crystal  space group  case  functional  result
ZnS  F-43m  Cl on S's site at the Zn core of the 30° Shockley partial, Burgers vector 1/6⟨112⟩, line along ⟨110⟩, glide plane (111), core structure: glide set, unreconstructed, one defect per 15.2 Å of line  r²SCAN  nearest-neighbor distance of Cl in bulk, q = +1 2.56 Å; Löwdin partial charge of Cl in the bulk for the +1 charge state -0.64 e
Ge  #227  90° Shockley partial dislocation with an Cl interstitial, Burgers vector 1/6⟨112⟩, line along ⟨110⟩, glide plane (111), core structure: glide set, with the single-period reconstruction, one defect per 16.1 Å of line  r²SCAN  shortest interatomic distance to Cl at the core in charge state -1 2.21 Å; Löwdin charge on Cl at the dislocation core in charge state -1 -0.23 e; distance of the lowest-energy site from the dislocation core centre, charge state -1 3.1 Å; excess Voronoi volume of its most stable site in the clean dislocation core, for charge state -1 1.7 %